Calculated properties

According to rev-vdW-DF2 on r2SCAN+rVV10 geometries, one CO molecule in OSG (SiCOH) with one methyl group per three Si atoms (modeled as Si30C10O55H30) (at one cell's lowest site, centred 2.81 Å from the nearest atom of the undisturbed glass, closest contact C to H 2.87 Å) (remark: not checked against measurements; the glass is a bond-switching model) has an E(host + dissolved gas) − E(host) − E(free gas) of -0.24 eV.

According to r2SCAN meta-GGA, Ag on C's site in TiC [Fm-3m] (rich limits set by the pure elements or spontaneous vacancies, ignoring other compounds) (remark: not checked against measurements) has a defect formation energy of dissolved Ag, Ti-rich chemical potentials, bulk Ag reference of 4.43 eV and a defect formation energy of dissolved Ag, C-rich chemical potentials, bulk Ag reference of 5.23 eV.

At the rev-vdW-DF2 on r2SCAN+rVV10 geometries level, one Xe atom in low-density amorphous SiO2 (at one cell's lowest site, centred 3.7 Å from the nearest atom of the undisturbed glass, closest contact Xe to O 3.71 Å) (remark: not checked against measurements; the glass is a bond-switching model) shows an E(host + dissolved gas) − E(host) − E(free gas) of -0.36 eV.

According to HSE06 on r2SCAN geometries, one extra Cu atom in 7% F fluorosilicate glass (SiOF) (charge +1, Fermi level at mid-gap, mean over cells' lowest sites) (remark: not checked against measurements; the glass is a bond-switching model) has a solution energy relative to a free copper atom of -1.58 eV.

At the rev-vdW-DF2 on r2SCAN+rVV10 geometries level, one triplet O2 molecule in hydrogenated amorphous silicon carbonitride (SiCN:H) with 21% H (modelled as Si46N32C26H28) (at one cell's lowest site, centred 2.18 Å from the nearest atom of the undisturbed glass, closest contact O to H 2.04 Å) (remark: not checked against measurements; the glass is a bond-switching model; the search can miss sites where the gas takes an electron or reacts; for the intact gas, which may also react with the glass; the gas is partly an ion, which semilocal DFT favours; some of the gas's spin passes to the glass; another electronic state may be lower) shows an E(host + dissolved gas) − E(host) − E(free gas) of -0.73 eV.

According to PBEsol on r2SCAN geometries, a substitutional Ni impurity at the B site (NiB) in hexagonal TiB2 [No. 191] (remark: not checked against measurements; may not be converged with the cell's size) has a solution energy of Ni relative to bulk Ni and bulk B of 3.06 eV.

At the HSE06 on r2SCAN geometries level, amorphous TiSi2O6 with one added Cu atom (charge +1, Fermi level at mid-gap, mean over cells' lowest sites) (remark: not checked against measurements; a learned potential made the glass) shows a solution energy relative to a free copper atom of -3.19 eV.

According to r2SCAN+rVV10, one H2O molecule in amorphous Si4O5N2 (at one cell's lowest site, centred 2.36 Å from the nearest atom of the undisturbed glass, closest contact H to O 1.34 Å) (remark: not checked against measurements; a learned potential made the glass; bonds of the glass change; for the intact gas, which may also react with the glass) has an E(host + dissolved gas) − E(host) − E(free gas) of -1.16 eV and a zero-point correction to the dissolution energy of 0.10 eV.

At the PBEsol on rescaled r2SCAN geometries level, the N interstitial (N_i) in orthorhombic IrSi [No. 62] (most stable site, N next to 1 Si and 3 Ir, N taken from NH3 with release of H2) (remark: not checked against measurements) shows a solution energy without ZPE correction of 2.88 eV and a ΔE_sol (with r2SCAN ZPE correction) of 2.49 eV.

At the RPBE on rescaled r2SCAN geometries level, C bound to the Al vacancy in cubic AlRh [No. 221] (C next to 1 Al and 4 Rh, including the vacancy's formation, C taken from diamond, removed Al referred to the pure element) (remark: not checked against measurements) shows a solution energy without ZPE correction of 5.45 eV.

At the RPBE on rescaled r2SCAN geometries level, interstitial H in Ag [Fm-3m] (most stable site, H taken from H2 gas) shows a solution energy without ZPE correction of 0.93 eV and a ΔE_sol (with r2SCAN ZPE correction) of 0.88 eV.

At the PBEsol on r2SCAN geometries level, amorphous Pd78Cu6Si16 with one added Hg atom (relaxed from the largest voids, mean over sites) (remark: not checked against measurements; a learned potential made the glass) shows a solution energy with bulk mercury as the reference state of 0.29 eV and an E_sol at the saddle point of the easiest hop, referenced to bulk Hg of 1.08 eV.